Simulation summary

Calculations on Nb(110) on MoSi-ended Mo5Si3(110) (W5Si3 structure) with r2SCAN+rVV10 (remark: this method failed its lab check) yield a work of separation of 4.55 J/m², a work of adhesion (at most twice the metal's surface energy) of 4.55 J/m² and a contact angle of 33 degrees.